Calculated properties

Li6PO5Cl (No. 216) by SevenNet-0 (machine-learned potential) -> ΔHf -2.2 eV atom⁻¹
AgZn2GaO4 (No. 39) by r²SCAN+rVV10 (remark: doubtful: it includes the strain energy of another functional's geometry) -> ΔHf -1.5 eV atom⁻¹
HfZr3O8 (No. 166) by r2SCAN -> ΔHf -3.7 eV atom⁻¹
CaS2 (No. 205) by r2SCAN (remark: doubtful: it includes the strain energy of another functional's geometry) -> ΔHf -1.6 eV atom⁻¹
CuPbSiP3 (No. 8) by PET-OMat-S (machine-learned potential) -> ΔHf 0.0 eV atom⁻¹
C23H12F3NO6S4 (P-1) by r²SCAN+D3(BJ) (remark: doubtful: it includes the strain energy of another functional's geometry) -> ΔHf -0.4 eV atom⁻¹
TaS2 (No. 42), Cmm2 starting geometry by HSE06+D3(BJ) -> ΔHf -1.3 eV atom⁻¹; vs experimental value: TaS2 (hexagonal): formation enthalpy -354 kJ/mol, or -1.223 eV/atom (298 K)
Ti8NiZn3 (No. 123) by LDA (remark: doubtful: it includes the strain energy of another functional's geometry) -> ΔHf -0.2 eV atom⁻¹
C8H6N2O2Te4 (P-1) by HSE06+D3(BJ) (remark: doubtful: it includes the strain energy of another functional's geometry) -> ΔHf 0.1 eV atom⁻¹
Pb2CdS2Se (No. 5) by PBEsol -> ΔHf -0.5 eV atom⁻¹
Be4CdTe5 (No. 119) by HSE06 (remark: doubtful: it includes the strain energy of another functional's geometry) -> ΔHf -0.5 eV atom⁻¹
TiGeO4 (No. 119) by LDA (remark: doubtful: it includes the strain energy of another functional's geometry) -> ΔHf -2.6 eV atom⁻¹
Sn6Ge5Pb (No. 156) by HSE06 (remark: doubtful: it includes the strain energy of another functional's geometry) -> ΔHf 0.2 eV atom⁻¹
AuCu2Al (No. 216) by PET-OMAD-S (machine-learned potential) -> ΔHf -0.2 eV atom⁻¹
CuFe2Se4 (C2/m) by r²SCAN+rVV10 (remark: doubtful: it includes the strain energy of another functional's geometry) -> ΔHf -0.2 eV atom⁻¹
MnSTe (F-43m) by r2SCAN -> ΔHf -0.4 eV atom⁻¹
TaVGe (Imma) by HSE06 -> ΔHf -0.4 eV atom⁻¹
La3Al15Ti5O37 (No. 9) by HSE06 -> ΔHf -3.1 eV atom⁻¹
HfPd2 (I4/mmm) by r2SCAN -> ΔHf -0.8 eV atom⁻¹
SrPb2Te3 (Immm) by LDA -> ΔHf -0.8 eV atom⁻¹
TiNb2Pt4Al (R-3m) by WC (remark: doubtful: it includes the strain energy of another functional's geometry) -> ΔHf -0.7 eV atom⁻¹
Ca3Se2S (No. 6) by LDA (remark: doubtful: it includes the strain energy of another functional's geometry) -> ΔHf -1.9 eV atom⁻¹
Tl2SeCl4Br2 (No. 139) by HSE06 -> ΔHf -0.6 eV atom⁻¹
Pt4CuAl3 (No. 10) by PBEsol -> ΔHf -0.8 eV atom⁻¹
Hf3Zr3Ta2N2 (Fmmm) by HSE06 -> ΔHf -0.7 eV atom⁻¹
Y2C3N6 (No. 12) by PBEsol -> ΔHf -0.9 eV atom⁻¹
Sb2GaP3 (No. 71) by SCAN (remark: doubtful: it includes the strain energy of another functional's geometry) -> ΔHf 0.1 eV atom⁻¹
LiGe2P3 (Cc) by PET-OMat-S (machine-learned potential) -> ΔHf -0.2 eV atom⁻¹
Pd4Au2Ag3 (C2/m) by r2SCAN -> ΔHf -0.1 eV atom⁻¹
Cs3RbBr4 (No. 229) by PBEsol -> ΔHf -1.9 eV atom⁻¹
Mg4CdHgZn2Se8 (No. 6) by PBEsol -> ΔHf -0.9 eV atom⁻¹
Sc3RuIr2Ga3 (P-62m) by r2SCAN -> ΔHf -0.9 eV atom⁻¹